Computed values

Ca2ZnGa4Al3 (space group P-4m2); vdW-DF-cx; DOS within ~0.4 eV of EF: 0.236 states/eV per atom
Cr3MoFe2 (space group Amm2); r²SCAN (remark: doubtful); DOS within ~0.4 eV of EF: 0.651 states/eV per atom; spin polarization ratio near the Fermi energy: -10.60 %; maximum atom-resolved spin moment: 2.713 μ_B
ordered Ba0.5Ca0.5Pd5 (space group Pmmm), neutral V(Pd) defect (site 4 of 5), 24-atom supercell; r²SCAN; DOS within ~0.4 eV of EF: 0.845 states/eV per atom
Mg2ScZn (space group F-43m), neutral Mg vacancy (next to 4 Mg and 4 Zn), 32-atom cell; r2SCAN+D3(BJ); DOS within ~0.4 eV of EF: 0.392 states/eV per atom
ZrNi4In (space group F-43m), Pd(Ni) defect, 1 in every 16 substituted; vdW-DF-C09; DOS within ~0.4 eV of EF: 0.839 states/eV per atom
Au4Zn3In (space group Pmma), Pb(In) defect, 1 in every 4 substituted; GGA-PBEsol; DOS within ~0.4 eV of EF: 0.266 states/eV per atom
C11b Cr2Al (space group I4/mmm), Hf(Cr) defect, 1 in every 18 substituted; GGA-PBEsol; DOS within ~0.4 eV of EF: 0.785 states/eV per atom
V2RhC (space group P63/mmc), neutral v(V) defect, 32-atom supercell; HSE; DOS within ~0.4 eV of EF: 0.573 states/eV per atom
Hf2NiSi3 (space group Fmmm); optPBE-vdW; DOS within ~0.4 eV of EF: 0.276 states/eV per atom
Ta4SiSe8 (space group F-43m); r2SCAN+SOC; DOS within ~0.4 eV of EF: 0.507 states/eV per atom
Zr2Pt3Se10 (space group P-3m1); vdW-DF2; DOS within ~0.4 eV of EF: 0.164 states/eV per atom
Mn2RhAuSb2 (space group P-4m2); GGA-PBEsol (remark: doubtful); DOS within ~0.4 eV of EF: 0.304 states/eV per atom
TiCu2Al (space group Fm-3m), Au(Al) defect, 1 in every 8 substituted; GGA-PBEsol; DOS within ~0.4 eV of EF: 0.396 states/eV per atom
Hf2W10Mo9C21 (space group P31m), dopants close together; HSE; DOS within ~0.4 eV of EF: 0.228 states/eV per atom
FeIr6Ga5 (space group C2/m), Al(Ga) defect (site 3 of 3), 1 in every 10 substituted; r²SCAN; DOS within ~0.4 eV of EF: 0.459 states/eV per atom; spin polarization ratio near the Fermi energy: -20.57 %; total magnetic moment per cell: 8.88 μ_B; maximum atom-resolved spin moment: 3.393 μ_B
Ba4In4AsP3 (space group Pm); HSE; DOS within ~0.4 eV of EF: 0.130 states/eV per atom
Hf2Zr5NbN8 (space group P2/m), Bi(Hf) defect, 1 in every 4 substituted; MS-B86bl; DOS within ~0.4 eV of EF: 0.299 states/eV per atom
CsCl-type PdAl, Mo(Pd) defect, 1 in every 16 substituted; TM; DOS within ~0.4 eV of EF: 0.367 states/eV per atom
Sc3CoCu2 (space group Cmmm), neutral V(Sc) defect (14-fold site), 24-atom supercell; HSE; DOS within ~0.4 eV of EF: 0.631 states/eV per atom; spin polarization ratio near the Fermi energy: -8.19 %; total magnetic moment per cell: 1.02 μ_B; maximum atom-resolved spin moment: 1.725 μ_B
Sr2SnSb2 (space group P4/mbm), neutral H(i) defect, 30-atom supercell; SCAN; DOS within ~0.4 eV of EF: 0.456 states/eV per atom
Pd5SnSi (space group P4/mmm); HSE12s; DOS within ~0.4 eV of EF: 0.169 states/eV per atom
Ti2NbRh3 (space group P4/mmm), neutral V(Rh) defect (14-fold site), 24-atom supercell; HSE; DOS within ~0.4 eV of EF: 0.470 states/eV per atom
MnPtNi2 (space group I-4m2), Cu(Mn) defect, 1 in every 8 substituted; r²SCAN; DOS within ~0.4 eV of EF: 0.894 states/eV per atom; spin polarization ratio near the Fermi energy: -52.86 %; maximum atom-resolved spin moment: 3.849 μ_B
InGa3As3Sb (space group R3m), Si(Ga) defect (site 1 of 3), 1 in every 12 substituted; r²SCAN; DOS within ~0.4 eV of EF: 0.137 states/eV per atom